DFT results

- amorphous HfO2 with 6.7 OH per nm², reaction Ru(tmm)(CO)3 → Ru(tmm)(CO)2* + CO (Ru(tmm)(CO)3 = tricarbonyl(trimethylenemethane)ruthenium) at a full inhibitor layer of 3-hexyne (bound by hexyne + H* → C6H11*; 2.5 per nm²), 1.19 nm² cell: optB88-vdW//r²SCAN+rVV10 (remark: not checked against measurements; a higher saddle may lie on the way; from a constrained structure, not a true saddle; one patch of a glass that a learned potential made) transition-state energy relative to the separated reactants 2.66 eV, activation barrier from the adsorbed state 3.44 eV, change in transition-state energy due to the inhibitor (inhibited − uninhibited, most favorable site on each) 2.08 eV
- near-interface Ga dangling bond with three N back-bonds at SiO2 on both polar faces of GaN, 0.7 Å into the GaN from interface 1, the Ga face, (0001), of GaN against SiO2, total charge 0, reaction: among the atoms of Ga• + HCl, a step that breaks O-H and forms Ga-Cl: HISS (remark: one path at one site in one model; a more direct path may be much lower; an end point may not be fully relaxed; the end is hardly a minimum; the products have a lower arrangement; no saddle lies above both ends; not checked against measurements) reverse activation energy 0.00 eV
- 4H-SiC (P63mc) with Al on 1.56% of the Si sites (7.6×10²⁰ cm⁻³), periodic array of neutral dopants, site beside 4 C (hexagonal), at the undoped r2SCAN lattice, site symmetry 3m, no spin-orbit coupling: TASK on r²SCAN geometries (remark: not checked against measurements; another form is close in energy, and other methods may prefer it) zone-folding-corrected Fermi velocity ratio v_F(doped)/v_F(undoped band) 0.94, spectral weight of the unfolded band at the Fermi surface 85 %, Al character of the band at the Fermi surface 1.9 %, contribution of the replaced host atom to the band at the Fermi surface before doping 0.4 %
- cation–anion co-doped tetragonal ZrO2 (P42/nmc) with La on 12.5% of cation sites and F on 6.25% of anion sites, stress-free, one quasi-random Zr28La4O60F4 cell: HSE06 (remark: the same calculation in r2SCAN+rVV10 missed its lab check; the tetragonal cell is distorted, and is tetragonal only on average) mean static dielectric constant at fixed strain 38.2, ε_min^S (static, smallest principal value) 22.4, intermediate principal static κ at fixed strain 45.3, largest principal low-frequency dielectric constant, clamped (fixed strain) 47.0
- a-InGaZnO4 model prepared by cooling at 270 K/ps, Ga atom (neighbours O at 1.80, 1.81 and 1.84 Å; H at 1.70 Å; nearest metal Zn at 3.02 Å; 1.7 Å from the defect) at an O vacancy holding one H (charge -1; as H on metal; the missing O was bonded to 1 In, 1 Ga and 2 Zn; nearest metals Ga at 1.9 Å, Zn at 2.1 Å, In at 2.3 Å, Ga at 2.4 Å and Zn at 2.5 Å): r²SCAN (remark: such values missed their lab check; a learned potential made the glass; metals trap two of the electrons, and in HSE06 such forms are almost never as stable as charge +1) NQCC C_Q for Ga-71 15.4 MHz, electric-field-gradient (EFG) asymmetry η 0.85
- gaseous TiF4(py)⁻, doublet, in loosely held pieces, anion of: tetrafluoro(pyridine)titanium: ωB97X-D3(BJ) zero point energy (ZPE) 2.657 eV
- butane adsorbed on hydroxylated α-Al2O3(0001), with 15.3 bridging OH per nm², coverage 0.73 per nm², intact: r²SCAN+rVV10 (remark: not checked against measurements) E_ad (negative values indicate attraction to the surface) -0.42 eV
- Si(100)-(2×1) slab with one OH at the same end of every dimer in a row and one H at the opposite end, surface Si atom (bonded to 3 Si, and to Cl of the adsorbate; 1.6 Å below the adsorbate-free surface's top heavy atom) beside reacted BCl3 (split into BCl2HO (with OH from the slab, with no bond to the surface) and Cl (on Si)), coverage 0.85 per nm²: r²SCAN ΔSCF on r²SCAN+rVV10 geometries (remark: its lab check passed, but had no case like this; other products may be lower) Si 2p3/2 binding energy (referenced to the vacuum level of the adsorbate-free surface, calibrated to one measured line) 104.64 eV, Si 2p3/2 binding energy shift relative to the substrate peak 1.07 eV, Si 2p3/2 initial-state shift vs. the substrate line 0.84 eV, screening component of the substrate-referenced silicon 2p3/2 binding-energy shift 0.23 eV
- the reaction Mo(PhEt)2* → Mo(cyclo[C(CHCH3)CHCHCHCHCH])(PhEt)* + H* on Mo(110) precovered with 9.1 NH per nm², 1.75 nm² cell, PhEt: ethylbenzene: harmonic transition-state theory on rev-vdW-DF2 (remark: this method missed its lab check on clean surfaces' barriers; the layer rearranges into a higher form than its reference, and a lower one may exist; any barrier to entering the layer is left out; may be too fast, as any rise to the separated fragments isn't counted) log10(s_r) at 300 °C, with s_r the reactive sticking coefficient without blocking by the layer -1.0
- HfSiO4 in I41/amd, H migration by the interstitial mechanism, path: the lowest for long-range travel, charge -1: PBEsol (remark: not checked against measurements) lowest principal value of the migration dipole tensor, P_saddle − ⟨P_ground⟩ with the ground state averaged over its orientations (positive when it dilates the lattice) -6.5 eV, intermediate principal value of the saddle-point elastic dipole tensor relative to the orientation-averaged ground state (positive = expansive) -2.0 eV, highest principal value of the activation elastic dipole tensor (saddle point minus orientation-averaged ground state, positive for expansion) 3.2 eV
- bare Rh(111), C atom (in CH3In; bonded to 3 H and In) of reacted InMe3 (split into CH3In (on Rh) and 2 × CH3 (on Rh)), coverage 1.01 per nm²: r²SCAN ΔSCF on r²SCAN+rVV10 geometries (remark: not checked against measurements; other products may be lower) initial-state part of the C 1s shift (relative to C bonded to 3 H and In in gaseous InMe3, after adding the adsorbate-free surface's work function) 1.55 eV
- Ru(0001) precovered with one monolayer of H in threefold fcc hollows, reaction HfCp(NMe2)3 → Hf(NMe2)3* + C5H5* (HfCp(NMe2)3 = (cyclopentadienyl)tris(dimethylamido)hafnium), 1.01 nm² cell, gas at 10 Pa: transition-state theory on optB88-vdW//r²SCAN+rVV10 (remark: r2SCAN+rVV10 missed its lab check on sticking probabilities; a lower, reacted state exists; another reaction may be faster; crowded by its periodic images; the product can fall back, so it assumes a further step that takes 1 s; with estimated vibrations) log10(net TOF / s⁻¹) at 150 °C, without competing reactions -13.6, log10(net TOF / s⁻¹) at 250 °C, without competing reactions -14.0, log10(net TOF / s⁻¹) at 350 °C, without competing reactions -14.2, log10(net TOF / s⁻¹) at 450 °C, without competing reactions -14.4
- amorphous oxide of In and Ga in the atomic ratio 2:1, O atom (bonded to 3 In and 1 Ga; 3.83 Å from the defect) at interstitial H (charge -1; as H on metal; nearest metals Ga at 1.8 Å, In at 1.8 Å, In at 2.9 Å, Ga at 3.0 Å and Ga at 3.3 Å): r²SCAN (remark: such values missed their lab check; a learned potential made the glass; usually not the lowest form at this charge) ¹⁷O C_Q -1.50 MHz, electric-field-gradient (EFG) asymmetry η 0.59
- β-Si3N4(0001) with 6.0 NH2 and 6.0 NH per nm², C atom (in C6H16HfN2; bonded to 2 H, N and C; one of 2 alike) of the adsorbed product of the step N-H* + N-Hf(NEtMe)3* → (N)2Hf(NEtMe)2* + HNEtMe (earlier: Hf(NEtMe)4 binds at N-H and loses NEtMe as HNEtMe), coverage 0.67 per nm²: r²SCAN ΔSCF on r²SCAN+rVV10 geometries (remark: its lab check passed, but had no case like this; the product may have lower forms) C 1s binding energy (referenced to the vacuum level of the adsorbate-free surface, calibrated to one measured line) 289.40 eV
- polar orthorhombic (Pca21) Hf0.5Zr0.5O2 with Ti on 6.25% of the cation sites, (111) film at -1% biaxial strain, one quasi-random Hf15Zr15Ti2O64 cell: r²SCAN+rVV10 average transverse effective charge Z*_T of Ti 5.21 e, average transverse effective charge Z*_T of Hf 5.27 e, average transverse effective charge Z*_T of Zr 5.35 e, average transverse effective charge Z*_T of O -2.65 e
- amorphous oxide of In and Zn in the atomic ratio 1:2, O atom (of a hydroxyl; neighbours Zn at 1.98 Å (which has 4 O), Zn at 2.10 Å (5 O), Zn at 2.14 Å (5 O); H at 0.986 Å; 0.99 Å from the defect) at interstitial H (charge -1; as a hydroxyl; nearest metals Zn at 2.3 Å, Zn at 2.6 Å, Zn at 2.6 Å, Zn at 2.6 Å and Zn at 2.7 Å): r²SCAN ΔSCF (remark: a learned potential made the glass; it may ionize in a larger cell; metals trap two of the electrons, and in HSE06 such forms are almost never as stable as charge +1; without the cell's charged background, about 0.2 eV higher per unit of positive charge) O 1s BE shift vs. mean O BE of the defect-free film 1.38 eV